Simulation summary

We ran r2SCAN+rVV10 on F-43m ZnS(100) on C2/c BiVO4(010) and found that its work per unit area to separate the interface into two free surfaces is 0.860 J/m^2, its minimum distance across the interface d_min is 2.13 Å and its interface dipole potential step ΔV is 0.348 eV. We ran r2SCAN+rVV10 on the cubic ZrO2(110)/triclinic HfZrO4(001) [baddeleyite (001)] interface and found that its work per unit area to separate the interface into two free surfaces is 2.03 J/m^2, its minimum distance across the interface d_min is 1.94 Å and its interface dipole potential step ΔV is -1.34 eV. We ran r2SCAN+rVV10 on the CdCN2(01-12)/SrMg2N2(10-11) interface and found that its work per unit area to separate the interface into two free surfaces is 0.985 J/m^2, its minimum distance across the interface d_min is 2.18 Å and its interface dipole potential step ΔV is 1.18 eV. We ran r2SCAN+rVV10 on the Ta2AlC(0001)/MoSe2(0001) interface (remark: this method failed a lab check: work of separation) and found that its work per unit area to separate the interface into two free surfaces is 1.62 J/m^2. When the Ir(100)/cubic CdS(110) interface, fit 4 is calculated with r2SCAN+rVV10 (remark: this method failed a lab check: work of separation), the work per unit area to separate the interface into two free surfaces is 2.33 J/m^2. When the FeAl3Si2(100)/ThCu2P2(10-11) interface is calculated with r2SCAN+rVV10 (remark: this method failed a lab check: work of separation), the work per unit area to separate the interface into two free surfaces is 1.46 J/m^2. When the NiAl(110)/Hf(10-11) interface is calculated with r2SCAN+rVV10, the work per unit area to separate the interface into two free surfaces is 3.74 J/m^2, the minimum distance across the interface d_min is 2.47 Å and the contact potential difference Φ(NiAl) − Φ(Hf) is 0.911 eV. We ran r2SCAN+rVV10 on Fm-3m Ag(100) on I4/mcm RbN3(112) (remark: this method failed a lab check: work of separation) and found that its work per unit area to separate the interface into two free surfaces is 0.439 J/m^2. We ran r2SCAN+rVV10 on the tetragonal BaTiO3(100)/KZnF3(100) interface and found that its work per unit area to separate the interface into two free surfaces is 2.05 J/m^2, its minimum distance across the interface d_min is 1.97 Å and its interface dipole potential step ΔV is -2.51 eV. When the Pt(100)/PtIn2(111) interface, fit 3 is calculated with r2SCAN+rVV10, the work per unit area to separate the interface into two free surfaces is 3.06 J/m^2, the minimum distance across the interface d_min is 2.53 Å and the contact potential difference Φ(Pt) − Φ(PtIn2) is 1.58 eV. We ran r2SCAN+rVV10 on Pm-3m LaSn3(110) on Cmcm Nb2B3(010) and found that its work per unit area to separate the interface into two free surfaces is 2.91 J/m^2, its minimum distance across the interface d_min is 2.56 Å and its contact potential difference Φ(LaSn3) − Φ(Nb2B3) is 0.0436 eV. We ran r2SCAN+rVV10 on Fm-3m Ag(111) on C2/c CaGa4O7(110) (remark: this method failed a lab check: work of separation) and found that its work per unit area to separate the interface into two free surfaces is 1.14 J/m^2. When the LaMg(110)/CuBSe2(101) interface is calculated with r2SCAN+rVV10 (remark: this method failed a lab check: work of separation), the work per unit area to separate the interface into two free surfaces is 1.96 J/m^2. We ran r2SCAN+rVV10 on the SrSiO3(100)/Ba2ZnSb2(010) interface, fit 2 and found that its work per unit area to separate the interface into two free surfaces is 0.585 J/m^2, its minimum distance across the interface d_min is 2.55 Å and its interface dipole potential step ΔV is -1.36 eV. We ran r2SCAN+rVV10 on the hexagonal BN(0001)/AlGaN2(010) [wurtzite (10-10)] interface and found that its work per unit area to separate the interface into two free surfaces is 0.438 J/m^2, its minimum distance across the interface d_min is 1.69 Å and its interface dipole potential step ΔV is 0.0418 eV. We ran r2SCAN+rVV10 on the SrAgP(10-10)/SiGe(110) interface and found that its work per unit area to separate the interface into two free surfaces is 1.23 J/m^2, its minimum distance across the interface d_min is 2.25 Å and its interface dipole potential step ΔV is -1.44 eV.